1. P4S12U (I41/a): r2SCAN+rVV10 shifted to the HSE06 gap long-wavelength limit of the optical refractive index n∞ 2.25, high-frequency relative permittivity 5.04, refractive index at a wavelength of 589 nm 2.34, birefringence in the long-wavelength limit 0.206, 589 nm birefringence 0.247, direct absorption edge (α = 1 μm⁻¹) 2.64 eV
2. Cl6KSnTb (P-31c): r2SCAN+rVV10 shifted to the HSE06 gap long-wavelength limit of the optical refractive index n∞ 1.81, high-frequency relative permittivity 3.27, refractive index at a wavelength of 589 nm 1.86, birefringence in the long-wavelength limit 0.063, 589 nm birefringence 0.073, Abbe number (νd) 23
3. Li8O6Sn (R-3): r2SCAN shifted to the HSE06 gap long-wavelength limit of the optical refractive index n∞ 1.71, high-frequency relative permittivity 2.93, refractive index at a wavelength of 589 nm 1.73, birefringence in the long-wavelength limit 0.020, 589 nm birefringence 0.021, Abbe number (νd) 50
4. BaFS (C2/m): r2SCAN shifted to the HSE06 gap long-wavelength limit of the optical refractive index n∞ 1.91, high-frequency relative permittivity 3.64, refractive index at a wavelength of 589 nm 1.95, birefringence in the long-wavelength limit 0.179, 589 nm birefringence 0.198, Abbe number (νd) 28
5. Ba2K2O3 (C2/m): r2SCAN+rVV10 shifted to the HSE06 gap long-wavelength limit of the optical refractive index n∞ 1.82, high-frequency relative permittivity 3.33, refractive index at a wavelength of 589 nm 1.91, birefringence in the long-wavelength limit 0.160, 589 nm birefringence 0.217, direct absorption edge (α = 1 μm⁻¹) 2.71 eV
6. CsF7GeRb2 (P4/mbm): r2SCAN shifted to the HSE06 gap long-wavelength limit of the optical refractive index n∞ 1.46, high-frequency relative permittivity 2.12, refractive index at a wavelength of 589 nm 1.46, birefringence in the long-wavelength limit 0.006, 589 nm birefringence 0.006, Abbe number (νd) 99
7. Cs2RhF6 (I4/mmm): r2SCAN shifted to the HSE06 gap long-wavelength limit of the optical refractive index n∞ 1.57, high-frequency relative permittivity 2.46, refractive index at a wavelength of 589 nm 1.59, birefringence in the long-wavelength limit 0.035, 589 nm birefringence 0.040, direct absorption edge (α = 1 μm⁻¹) 5.13 eV
8. La4N2PTe2 (C2/m): r2SCAN+rVV10 shifted to the HSE06 gap long-wavelength limit of the optical refractive index n∞ 3.32, high-frequency relative permittivity 11.0, refractive index at a wavelength of 589 nm 2.71, birefringence in the long-wavelength limit 0.760, 589 nm birefringence 0.620, direct absorption edge (α = 1 μm⁻¹) 0.85 eV
9. KO5Sb3 (P21/c): r2SCAN shifted to the HSE06 gap long-wavelength limit of the optical refractive index n∞ 1.98, high-frequency relative permittivity 3.94, refractive index at a wavelength of 589 nm 2.05, birefringence in the long-wavelength limit 0.091, 589 nm birefringence 0.105, Abbe number (νd) 20
10. C14H13NO3S (P-1): r2SCAN+rVV10 shifted to the HSE06 gap long-wavelength limit of the optical refractive index n∞ 1.79, high-frequency relative permittivity 3.21, refractive index at a wavelength of 589 nm 1.84, birefringence in the long-wavelength limit 0.219, 589 nm birefringence 0.250, Abbe number (νd) 19
11. Cs4F7Pu (C2/m): r2SCAN shifted to the HSE06 gap long-wavelength limit of the optical refractive index n∞ 1.47, high-frequency relative permittivity 2.16, refractive index at a wavelength of 589 nm 1.48, birefringence in the long-wavelength limit 0.014, 589 nm birefringence 0.013, Abbe number (νd) 63
12. Ba2Be2HfO6 (R-3m): r2SCAN shifted to the HSE06 gap long-wavelength limit of the optical refractive index n∞ 1.89, high-frequency relative permittivity 3.56, refractive index at a wavelength of 589 nm 1.91, birefringence in the long-wavelength limit 0.001, 589 nm birefringence 0.001, Abbe number (νd) 49
13. AcNp3O12Tl4 (Im-3m): r2SCAN shifted to the HSE06 gap long-wavelength limit of the optical refractive index n∞ 2.22, high-frequency relative permittivity 4.93, refractive index at a wavelength of 589 nm 2.30, Abbe number (νd) 17, direct absorption edge (α = 1 μm⁻¹) 2.87 eV, calculated energy difference ΔE (absorption onset minus band gap) 0.10 eV
14. Ag3Cl8W (C222): r2SCAN+U+rVV10 shifted to the HSE06 gap long-wavelength limit of the optical refractive index n∞ 2.22, high-frequency relative permittivity 4.91, refractive index at a wavelength of 589 nm 2.33, birefringence in the long-wavelength limit 0.085, 589 nm birefringence 0.093, direct absorption edge (α = 1 μm⁻¹) 1.19 eV
15. H4NO7P2Yb (P21/c): r2SCAN shifted to the HSE06 gap long-wavelength limit of the optical refractive index n∞ 1.51, high-frequency relative permittivity 2.29, refractive index at a wavelength of 589 nm 1.52, birefringence in the long-wavelength limit 0.015, 589 nm birefringence 0.016, Abbe number (νd) 94
16. Cs2N12Pd (P21/c): r2SCAN shifted to the HSE06 gap long-wavelength limit of the optical refractive index n∞ 1.91, high-frequency relative permittivity 3.64, refractive index at a wavelength of 589 nm 2.00, birefringence in the long-wavelength limit 0.478, 589 nm birefringence 0.567, Abbe number (νd) 12